crystal  space group  system  functional  remark  result
reaction AlH(Cp)* → AlH* + (Cp)* on Al/Cu-terminated η2-CuAl(001) (axes b < c < a)  -  -  harmonic transition-state theory on r2SCAN+rVV10//rev-vdW-DF2  the same calculation in rev-vdW-DF2 missed its lab check on barriers  log10 of the forward rate constant in s⁻¹ (200 °C) 9.1; log10 of the forward rate constant in s⁻¹ (300 °C) 9.7; log10 of the forward rate constant in s⁻¹ (400 °C) 10.0; log10 of the backward rate constant in s⁻¹ (300 °C, per site at unit coverages) 7.8
ZnTe (zinc telluride)  F-43m, cubic  Pd_Zn defect  DD-RSH-CAM  -  zero phonon line (electron capture at charge 0) 1.89 eV; relaxation energy (electron capture at charge 0) 0.20 eV; mean phonon energy (electron capture at charge 0) 18 meV; lower bound on the Huang Rhys factor (electron capture at charge 0) 11.3; classical barrier to nonradiative capture (electron capture at charge 0) 3.46 eV; emission peak if radiative (electron capture at charge 0) 1.68 eV
Zr in place of one Al atom 2.4 Å below the Al(111) surface  -  -  RPBE on rescaled rev-vdW-DF2 geometries  the same calculation in rev-vdW-DF2 missed its lab check on pure metals  substitution energy (Zr taken from solid Zr, Al returned to solid Al) -1.06 eV; segregation energy (from the like site 4.7 Å deep, negative if this site is favored) 0.25 eV
4H-carborundum  P6_3mc, hexagonal  nearest-neighbor S_C–V_Si pair, at the h site of Si and the k site of C, spin moment 1 μB in charge state +1 and 2 μB in charge state 0  HSE06  the spin is unsure; may be a broken-symmetry spin state; such energies were too low in their lab check  vertical emission energy if radiative (electron capture at charge +1) 1.52 eV; vertical photoionization energy (electron release from charge 0) 2.18 eV; vertical emission energy if radiative (hole capture at charge 0) 0.96 eV; vertical photoionization energy (hole release from charge +1) 1.62 eV
alpha-aluminium oxide  R-3c, rhombohedral  nearest-neighbor Ge_Al–La_Al pair, charge -1, atom: Ge with 6 O at 2.04 to 2.32 Å, part of the defect  PBEsol ΔSCF on r2SCAN geometries  such values missed their lab check  core-level Ge 2p binding-energy shift (relative to Ge on Al's site at charge +1) -2.82 eV
OH⁻-mediated Mo–O bond scission in the MoO3 model cluster MoO2(OH)-OMoO2OH in water  -  hydrolysis in 1 M etchant with 3 extra explicit solvent waters  ωB97M-V/C-PCM//B3LYP-D4  this method missed its lab check; the change with temperature is unreliable; the metal has fewer neighbors than in many solids, so may react far more easily than its film; the metal may hold too few waters; ωB97M-V's barriers on metals are below measured ones; forms with a further bridge, which can be much lower, were left out  log10 of the Eyring rate per bond in s⁻¹ (80 °C, 1 mol/L of etchant) 7.0
amorphous In-Ga-Zn oxide (In:Ga:Zn = 2:1:3)  -  O atom (neighbours Ga at 1.84 Å (which has 4 O), In at 2.13 Å (5 O), In at 2.15 Å (5 O); 2.36 Å from the defect) at an O vacancy (charge 0; the missing O was bonded to 1 In, 1 Ga and 2 Zn; nearest metals Zn at 1.6 Å, Zn at 1.6 Å, In at 2.0 Å, Ga at 2.3 Å and Zn at 3.3 Å), 1 eV broadening, energy scale calibrated to ZnO's measured peak  r2SCAN with a full core hole  such values missed their lab check; a learned potential made the glass  onset of the O K-edge absorption (where the cross-section reaches 0.25 Mb) 531.83 eV; centroid of the O K-edge absorption (over 528 to 548 eV) 538.37 eV; peak energy of the O K-edge absorption (1st of 2 peaks) 533.0 eV; peak energy of the O K-edge absorption (2nd of 2 peaks) 534.8 eV
Si(100)-(2×1) with 0.5 ML NH2 and 0.5 ML H (one of each on every dimer, NH2 all on one side of the row)  -  band of the symmetric C-H stretch of CH3 bonded to N (3 modes per cell) at the reacting site after the step N-H* + Hf(NEtMe)4 → N-Hf(NEtMe)3* + HNEtMe, in-plane cell area of 1.2 nm²  r2SCAN+rVV10  the product may have lower forms  harmonic wavenumber of the band's lowest mode 2922 cm-1; harmonic wavenumber of the band's highest mode 2932 cm-1; harmonic wavenumber (as seen by a field normal to the surface) 2924 cm-1; harmonic wavenumber (as seen by a field parallel to the surface) 2929 cm-1
amorphous phase of In-Ga-Zn-O with 3:1:2 cation stoichiometry  -  O atom (bonded to 1 In, 1 Ga and 2 Zn; 3.41 Å from the defect) at an O vacancy holding one H (charge -1; as H on metal; the missing O was bonded to 1 In and 2 Zn; nearest metals Zn at 1.8 Å, In at 1.9 Å, Zn at 1.9 Å, In at 3.1 Å and Ga at 3.5 Å)  r²SCAN  such values missed their lab check; a learned potential made the glass; it may ionize in a larger cell; metals trap two of the electrons, and in HSE06 such forms are almost never as stable as charge +1; the sign means little, as η is near 1  quadrupole coupling C_Q of ¹⁷O -2.13 MHz; field-gradient asymmetry η 0.91
amorphous In-Ga-Zn oxide (In:Ga:Zn = 1:3:6)  -  O atom (neighbours Zn at 1.97 Å (which has 4 O), Ga at 2.02 Å (5 O), Zn at 2.10 Å (5 O), In at 2.16 Å (6 O)), defect-free, quenched sample 5, 1 eV broadening, energy scale calibrated to ZnO's measured peak  r2SCAN with a full core hole  not checked against measurements; a learned potential made the glass  peak cross-section of the O K-edge absorption (1st of 2 peaks) 0.94 Mb; peak cross-section of the O K-edge absorption (2nd of 2 peaks) 0.78 Mb
ZnInGaO4  R3m  Na on Zn's site, ordered model, charge -1, no free-carrier scattering, 1e20 defects/cm³  HSE06 (partly with r2SCAN force constants) + T-matrix and Boltzmann transport  the same calculation in r2SCAN missed its lab check on dopants that give free carriers; the defect's scattering is probably a little low; the change in the bonds probably reaches beyond the atoms calculated; the real, disordered material conducts heat much less well  lattice thermal conductivity at 300 K (along c) 16.8 W/(m K)
reaction Ir(C2H4)2(Cp)* → Ir(cyclo[CCHCHCHCH])(C2H4)2* + H* on Ir(111) precovered with 5.0 O per nm²  -  in-plane cell area 1.61 nm²  r2SCAN+rVV10//rev-vdW-DF2  the same calculation in rev-vdW-DF2 missed its lab check on clean surfaces' barriers; the barrier may be too low, as DFT didn't follow the whole path; any barrier to entering the layer is left out; no saddle, as the path falls straight to the products  energy of the proposed path's top relative to the gas-phase reactant -1.31 eV
a-SiO2 carrying 2.1 trimethylsilyloxy groups and 2.1 OH per square nanometre  -  F atom (bonded to Mo; one of 6 alike) of intact adsorbed MoF6, adsorbed at an areal density of 0.69/nm²  r2SCAN+rVV10  one small patch, and a learned potential made the glass; the surface is metastable, as it has a lower form; at best metastable, as a reacted form is lower  bond length F-Mo 1.85 Å; height above the adsorbate-free surface's top heavy atom -3.7 Å
CH2CH/Ti5Si3(0001) with mixed Si/Ti termination  -  -  rev-vdW-DF2  the program warned about an electronic state; some starts fell apart, so it may be short-lived  shortest bond from adsorbate C to surface Ti 2.08 Å; shortest bond from adsorbate C to surface Si 2.25 Å; shortest bond from adsorbate H to surface Ti 2.00 Å; longest C-H bond length within the adsorbate 1.16 Å; C-C bond length within the adsorbate 1.46 Å
hydroxylated anatase TiO2(001) slab with 4.7 terminally bound OH per nm² of surface  -  C atom (in C4H8O; bonded to 3 H and C) of reacted butanal (turned into C4H9O2 (with OH from the slab, on Ti)), adsorbed at an areal density of 0.78/nm²  PBEsol ΔSCF on r2SCAN+rVV10 geometries  not checked against measurements; the real surface's full reconstruction is left out; other products may be lower  core-level C 1s binding-energy shift (relative to C bonded to 3 H and C in gaseous butanal) -0.86 eV
Co interstitial in a-Ge2As3Se5  -  charge state 0, averaged over the lowest-energy site in each cell  HSE06 on r2SCAN geometries  not checked against measurements; a learned potential made the glass; the guest binds to a flaw of the glass in some cells; the glass settled further in some cells  solution energy (against a free Co atom) -3.27 eV
Ni replacing Si at the Σ5 (310) symmetric tilt boundary about [001] in fluorite-structured CoSi2  -  solute concentration at the boundary of 1 atom/0.89 nm²  GGA-PBEsol  not checked against measurements  segregation energy from a substitutional site in bulk CoSi2 (negative if bound) (most stable site) -1.44 eV
single Ag dopant replacing a host atom 4.4 Å under the Ru(10-11) surface  -  -  RPBE on rescaled rev-vdW-DF2 geometries  the same calculation in rev-vdW-DF2 missed its lab check on pure metals  substitution energy (Ag taken from solid Ag, Ru returned to solid Ru) 1.83 eV
As vacancy near the interface of Al2O3 on cation-terminated In0.5Ga0.5As(001)  -  distance into In0.5Ga0.5As from interface 1 of 4.9 Å, interface 1 being the upper (001) face of In0.5Ga0.5As with cation termination, against Al2O3, neighbours 2 Ga + 2 In  HSE06  one site in one model; one charge is only metastable; includes a wider rearrangement of the stack; not converged with the cell's size; this method missed its lab check  vertical level above valence band of In0.5Ga0.5As (charge +1 to 0) 1.31 eV; relaxation energy after the vertical transition (charge +1 to 0) 0.47 eV; vertical level above valence band of In0.5Ga0.5As (charge 0 to +1) 0.36 eV; relaxation energy after the vertical transition (charge 0 to +1) 0.48 eV; mass-weighted displacement ΔQ between the charge states (+1/0) 6.9 amu^½ Å
gas-phase ligand exchange Co(Me-amd)2 + Al(CH3)3 → Co(Me-amd)(CH3) + Al(Me-amd)(CH3)2  -  Me-amd: N,N'-dimethylacetamidinate  ωB97M-V//ωB97X-D3(BJ)  not checked against measurements  reaction enthalpy at 298 K -31.7 kJ/mol; Gibbs energy of reaction at 100 °C and 1 bar -36.6 kJ/mol; Gibbs energy of reaction at 200 °C and 1 bar -38.3 kJ/mol; Gibbs energy of reaction at 300 °C and 1 bar -40.2 kJ/mol; Gibbs energy of reaction at 400 °C and 1 bar -42.0 kJ/mol
abstraction reaction Nb(CH3)3Cl2 + NH2 → Nb(CH2)(CH3)2Cl2 + NH3 in the gas phase  -  -  ωB97M-V//ωB97X-D3(BJ)  -  Eckart tunneling factor at the highest transition state (100 °C) 7.7; Eckart tunneling factor at the highest transition state (200 °C) 3.5; Eckart tunneling factor at the highest transition state (300 °C) 2.4; Eckart tunneling factor at the highest transition state (400 °C) 1.9
nucleophilic cleavage of the Si–O bond in Si(OH)3-OH by aqueous F⁻  -  with 6 extra explicit water molecules and 1 M etchant, via an associative route  PBE0-D3(BJ)/SMD//B3LYP-D4  this method missed its lab check  Gibbs energy barrier at 25 °C (largest rise from the reactants or any minimum reached first) 67.1 kJ/mol; log10 of the Eyring rate per bond in s⁻¹ (25 °C, 1 mol/L of etchant) 1.0
vacant O site in amorphous Ga–Zn oxide (Ga:Zn = 1:5)  -  -  r²SCAN  a learned potential made the glass; not checked against measurements; the RPA puts such levels lower in energy  standard deviation over samples of the transition level (+2/0, between each charge's most stable site) 0.16 eV
amorphous phase of In-Ga-Zn-O with 1:4:1 cation stoichiometry  -  O atom (bonded to 1 In and 2 Ga at 1.80 to 2.16 Å), non-defective cell, melt-quench realization 8  r2SCAN with semicore states  such values missed their lab check; a learned potential made the glass  quadrupole coupling C_Q of ¹⁷O 5.50 MHz
aminated monoclinic HfO2(001), with 3.8 bridging NH2 and 3.8 bridging OH per nm², then modified (NH2 replaced by Cl: 3.8 per nm²)  -  recoil ejection of HfCl from the surface, kick along the outward normal to the group HfCl as a whole with ligands that it shared with its neighbours, which has 5 Hf-O and 1 Cl-Hf bonds to the surface and whose Hf lies 2.26 Å below the highest atom, 1.06 nm² cell at 0 K  RPBE on r2SCAN geometries  not checked against measurements  frozen-atom removal energy (to take neutral HfCl far away with every atom frozen) 17.48 eV
reaction MoCp(CO)(NO)* → MoCp(CO)* + NO* on Mo(111)  -  -  harmonic transition-state theory on optB88-vdW//rev-vdW-DF2  the same calculation in rev-vdW-DF2 missed its lab check on barriers; an adsorbate's ring lies on the surface, and has nearly left its metal; the saddle has no imaginary mode on a rigid slab  log10 of the backward rate constant in s⁻¹ (300 °C, per site at unit coverages) 9.5
amorphous oxide of In and Ga in the atomic ratio 1:2  -  O atom (neighbours Ga at 1.94 Å (which has 5 O), Ga at 2.03 Å (6 O), In at 2.16 Å (5 O), In at 2.36 Å (6 O)), pristine structure from quench run 7, 1 eV line broadening, absolute energy scale set by the measured peak of ZnO  LAK with a full core hole on r2SCAN geometries  such values missed their lab check; a learned potential made the glass  onset of the O K-edge absorption (where the cross-section reaches 0.25 Mb) 531.96 eV; centroid of the O K-edge absorption (over 528 to 548 eV) 538.49 eV; peak energy of the O K-edge absorption (1st of 4 peaks) 534.9 eV; peak energy of the O K-edge absorption (2nd of 4 peaks) 538.4 eV; peak energy of the O K-edge absorption (3rd of 4 peaks) 540.3 eV; peak energy of the O K-edge absorption (4th of 4 peaks) 546.8 eV
the reaction Ru(acac)2(CO)2* + H* → Ru(acac)(CO)2* + Hacac* on Al-terminated RuAl(100)  -  Hacac: acetylacetone (enol), acac: acetylacetonate  optB88-vdW//rev-vdW-DF2  the same calculation in rev-vdW-DF2 missed its lab check; the barrier may be too low, as DFT didn't follow the whole path; the barrier may be far too high, as the path may not begin at the reactant's lowest pose; only an estimate, as no saddle converged  activation barrier from the separately adsorbed reactants 1.88 eV
hydrolytic Zr–N bond scission by H2O in aqueous solution (oxidised zirconium nitride surface modelled as a Zr(OH)3-NH2 cluster)  -  hydrolysis in pure water, 3 additional explicit water molecules  ωB97M-V/SMD//B3LYP-D4  this method missed its lab check; includes the metal's uptake of water; the metal may hold too few waters  Gibbs energy of the product complex relative to the separated reactants (25 °C) -93.2 kJ/mol
surface reaction SiH3Cl_ad → SiH2Cl_ad + H_ad on Si-terminated Mo3Si(110) in the presence of 17.7 coadsorbed F per nm²  -  in-plane cell area 1.35 nm²  RPBE//rev-vdW-DF2  not checked against measurements; the surface itself rearranges  reaction energy (each species adsorbed separately) 2.25 eV
amorphous HfO2 on amorphous InGaZn4O7  -  In atom (bonded to 5 O at 2.09 to 2.33 Å; 3.8 Å from the defect's centre; 4.1 Å into the amorphous InGaZn4O7 from the interface) at a Zn vacancy with added H (charge +2; spin moment 1 μB; 2.5 Å into the amorphous InGaZn4O7 from the interface) in a stack  PBEsol ΔSCF on HSE06 geometries  atoms' shifts narrowly missed their lab check; one small model of the interface; includes a wider rearrangement of the stack; atoms move off their sites; the passivant doesn't stay bonded at the defect  initial-state part of the In 3d shift (relative to the mean line inside the amorphous InGaZn4O7 without the defect) -0.08 eV; final-state (screening) part of the In 3d shift (relative to the mean line inside the amorphous InGaZn4O7 without the defect) -0.01 eV
the reaction MoCl4* + SiI3* → MoCl3* + SiClI3* on Si-terminated Mo5Si3(110)  -  -  harmonic transition-state theory on rev-vdW-DF2  this method missed its lab check on barriers; close to its periodic image, so may depend on the cell's size; the barrier may be far too high, as the path may not begin at the reactant's lowest pose; the path may not begin at the reactant's pose; only an estimate, as no saddle converged; further bonds break past the saddle  log10 of the backward rate constant in s⁻¹ (300 °C, per site at unit coverages) -15.4